Calculated properties

1. bare W(110), reaction HfCl4 → HfCl3* + Cl* at a full inhibitor layer of trimethylamine (bound by NMe3 → C3H8N* + ½ H2; 3.4 per nm²), less one molecule per cell,, 1.48 nm² cell, gas at 10 Pa: transition-state theory on optB88-vdW//r²SCAN+rVV10 (remark: not checked against measurements; the inhibitors move aside, over an unknown barrier; with estimated vibrations) decadic logarithm of the reverse reaction rate constant, k in s⁻¹, at 250 °C 12.8, log10 of the forward turnover frequency in s⁻¹ at 250 °C, neglecting the reverse reaction 4.1